## hydrogen-terminated silicon (111) with one hydrogen atom on every surface atom, band of the Si-H stretch of SiH bonded to three Si (the lower in wavenumber of 2 such; 2 modes per cell) at the reacting site after the step Si-H* + Hf(NEtMe)4 → Si-Hf(NEtMe)3* + HNEtMe, 1.2 nm² cell
GGA-PBEsol results
remark: not checked against measurements; the product may have lower forms; rough, from few k-points
total in-plane IR intensity per cell (both components added): 0.0 km/mol

## hydroxylated (101) surface of α-cristobalite SiO2, 4.9 OH nm⁻², all single silanols, reaction O-H* + VOCl3 → O-VOCl2* + HCl (first ligand exchange), 1.63 nm² cell
r2SCAN+rVV10 results
remark: not checked against measurements
reactant adsorption energy (negative if bound): -0.52 eV
net reaction energy including product desorption, from separated reactants to separated products: -0.03 eV
reaction energy for the lowest-energy site found, between separated reactants and separated products: -0.22 eV
reaction energy ΔE, separated reactants → adsorbed products (before desorption): -0.51 eV
desorption energy of the gaseous product: 0.49 eV

## amorphous WO3 with 4.1 OH per nm² (a model of tungsten's native oxide), reaction C2H3O2* + H* → AcOH at a full inhibitor layer of acetic acid (bound by AcOH + OH* → C2H3O2* + H2O; 3.4 per nm²), 1.46 nm² cell
transition-state theory on optB88-vdW//r2SCAN+rVV10 results
remark: r2SCAN+rVV10 missed its lab check on layers' densities and losses; one patch of a glass that a learned potential made
activation energy from the local Arrhenius slope for gaseous product desorption at 250 °C: 0.72 eV
log10 of the rate coefficient for desorption of the gaseous product in s⁻¹ at 250 °C: 11.3

## alpha-tellurium dioxide (space group P41212), Si-for-Te substitution
r2SCAN with HSE06 band edges results
zero-phonon line for hole capture in charge state -2: 3.03 eV
relaxation energy for hole capture in charge state -2: 1.02 eV
average vibrational quantum for hole capture by a center of charge -2: 41 meV
classical barrier ΔEb for non-radiative hole capture in the -2 charge state: 0.98 eV
300 K emission peak width (FWHM) for capture of a VBM hole by the -2 charge state: 0.59 eV

## single interstitial Li atom in a-Nb2O5, charge +1, Fermi level at mid-gap, mean over cells' lowest sites
r²SCAN results
remark: not checked against measurements; a learned potential made the glass
insertion energy relative to bulk Li: -3.72 eV
solution energy relative to an isolated Li atom: -5.30 eV

## RhSi (rhodium silicide) (space group P213)
RPBE on rescaled r2SCAN geometries results
remark: not checked against measurements
bulk Sharvin conductance per unit area in the [110] direction at room temperature: 0.104 ×10¹⁵ S/m²

## wurtzite gallium nitride (space group P63mc), Cd-for-Ga substitution
HSE results
remark: may be too deep; the host's gap may be too narrow; not checked against measurements
(0/-) charge transition level above the VBM: 0.51 eV
(0/-) charge transition level below the CBM: 2.71 eV
measured: GaN (P63mc): defect level above the valence band = 550 meV (for Cd, acceptor)

## InGaZnO4 (IGZO) (space group P2/m), indium–oxygen divacancy (V_In–V_O), with its cations ordered, on the In site with 6 O neighbours at a mean 2.19 Å and the O site with 3 In + 1 Zn neighbours at a mean 2.12 Å, net spin 1 μB at charge +2 and 2 μB at charge +1, in a metastable form at charge +1
HSE results
remark: one charge is never the lowest (negative U)
generalised configuration coordinate offset ΔQ between the +2 and +1 charge states: 4.70 amu^½ Å
largest atomic displacement between the +2 and +1 charge states: 0.32 Å

## isolated Mg⁰–Ba⁰ atom pair, lowest electronic state found, relative to the separate atoms
scalar-relativistic Hartree-Fock results
remark: not checked against measurements
interaction energy at a separation of 0.5 Å: 1255.6 eV
interaction energy at a separation of 0.6 Å: 750.4 eV
interaction energy at a separation of 0.7 Å: 461.8 eV
interaction energy at a separation of 0.8 Å: 288.4 eV
interaction energy at a separation of 0.9 Å: 188.0 eV
interaction energy at a separation of 1 Å: 128.9 eV

## amorphous indium zinc oxide with an atomic In:Zn ratio of 1:2, Zn atom (neighbours O at 1.96, 1.99, 2.03, 2.11 and 2.20 Å; H at 2.16 Å; nearest metal In at 2.94 Å; 2.16 Å from the defect) at interstitial H (charge 0; as H on metal; nearest metals Zn at 2.2 Å, In at 2.5 Å, In at 2.6 Å, In at 2.9 Å and Zn at 3.0 Å)
HSE06 on r2SCAN geometries results
remark: a learned potential made the glass; the structure isn't a minimum in HSE06; the isotropic part lacks core polarization; this form is never the stable one in HSE06
isotropic ⁶⁷Zn hyperfine coupling constant: -22.4 MHz
smallest-magnitude ⁶⁷Zn A-tensor principal component: -18.4 MHz
principal ⁶⁷Zn HFCC (middle in magnitude): -23.5 MHz
principal value of A(⁶⁷Zn) with the largest magnitude: -25.4 MHz

## single Cu adatom on W(110) with Pt in a quarter of its top layer
transition-state theory on r2SCAN+rVV10 results
remark: not checked against measurements; the added element's arrangement is assumed; the prefactor is assumed, and may be tenfold off
rate per path of the adatom exchange mechanism with a surface-layer atom at 25 °C: 5.9 s⁻¹
rate per path of the adatom exchange mechanism with a surface-layer atom at 100 °C: 1200 s⁻¹
rate per path of the adatom exchange mechanism with a surface-layer atom at 250 °C: 500000 s⁻¹
rate per path of the adatom exchange mechanism with a surface-layer atom at 400 °C: 1.4e+07 s⁻¹

## N on O's site in amorphous In-Zn oxide (In:Zn = 1:3), at an O site originally bonded to Zn at 1.92 Å, Zn at 1.96 Å, Zn at 1.99 Å, Zn at 2.02 Å
r²SCAN results
remark: a learned potential made the glass; not checked against measurements, and a related check on crystals missed; a single hole may be bound too weakly; one site in one model; in a larger cell the conduction band may take its electrons
(0/-) charge transition level below the CBM: -0.05 eV
(0/-) charge transition level above the VBM: 0.99 eV